Computed values

[GW (G0W0 from PBEsol)] Ti3SiO8 (Pm), neutral Si interstitial, 24-atom cell: calculated widest band gap in the vicinity of the Fermi level = 2.185 eV, calculated gap between the highest occupied and lowest unoccupied levels = 1.845 eV
[PBEsol+DMFT] PtNi2, (010) film, about 11 Å thick, with Co for the outermost Ni: maximum dynamically screened moment of a d shell in the paramagnetic state = 1.801 μ_B, max. d-shell μ_inst = 1.970 μ_B
[HSE06] ZnGeO3 (Pnma), (100) surface, 10.1 Å film: mean NN distance = 1.870 Å, distance between the top and bottom atomic planes of the slab = 9.675 Å, closest atom–atom distance = 1.771 Å
[r²SCAN] ordered AlP0.25As0.75 (Amm2), germanium on the phosphorus site, on 1 of 4 sublattice sites: unit-cell parameter a = 3.966 Å, lattice parameter b = 7.999 Å, c-axis length = 11.34 Å, average of the 4 shortest interatomic distances from the doping site = 2.469 Å, per-atom volume change ΔV/V0 = 1.061 %